Calculated properties

Sn_5 cluster on the clean MgO(100) surface, minimum-energy piled-up or vertical arrangement; r2SCAN+rVV10; minimum intra-cluster Sn-Sn bond length: 2.82 Å; shortest bond length to surface O: 2.43 Å; Bader charge transfer from the cluster to the support (positive when the cluster loses electrons): -0.17 e; cluster net spin magnetic moment from Hirshfeld analysis: 0.0 Bohr magnetons; metal–support adhesion energy of the whole cluster, with the free cluster held in its adsorbed shape (positive if bound): 1.65 eV
Sn2 cluster adsorbed on graphene, lowest-energy structure lying parallel to the surface; r2SCAN+rVV10; minimum intra-cluster Sn-Sn bond length: 2.76 Å; shortest bond length to surface C: 3.52 Å; Bader charge transfer from the cluster to the support (positive when the cluster loses electrons): 0.06 e; cluster net spin magnetic moment from Hirshfeld analysis: 1.8 Bohr magnetons; metal–support adhesion energy of the whole cluster, with the free cluster held in its adsorbed shape (positive if bound): 0.39 eV
clean Ta-terminated θ-TaN(0001) surface with an adsorbed Sn_4 cluster, lowest-energy structure lying parallel to the surface; PBEsol; minimum intra-cluster Sn-Sn bond length: 2.99 Å; shortest bond length to surface Ta: 2.80 Å; Bader charge transfer from the cluster to the support (positive when the cluster loses electrons): -0.68 e; cluster net spin magnetic moment from Hirshfeld analysis: 0.0 Bohr magnetons; metal–support adhesion energy of the whole cluster, with the free cluster held in its adsorbed shape (positive if bound): 12.52 eV
3-atom Sn cluster on the bare, p(2×2)-reconstructed Si(100) surface with buckled dimers, lowest-energy structure lying parallel to the surface; r2SCAN+rVV10; minimum intra-cluster Sn-Sn bond length: 3.06 Å; shortest bond length to surface Si: 2.70 Å; cluster net spin magnetic moment from Hirshfeld analysis: 0.0 Bohr magnetons; metal–support adhesion energy of the whole cluster, with the free cluster held in its adsorbed shape (positive if bound): 7.46 eV
a 5-atom Sn cluster on bare TiN(100), lowest heaped or upright form; r2SCAN+rVV10; minimum intra-cluster Sn-Sn bond length: 2.90 Å; shortest bond length to surface N: 2.74 Å; Bader charge transfer from the cluster to the support (positive when the cluster loses electrons): -0.69 e; cluster net spin magnetic moment from Hirshfeld analysis: 0.0 Bohr magnetons; metal–support adhesion energy of the whole cluster, with the free cluster held in its adsorbed shape (positive if bound): 4.20 eV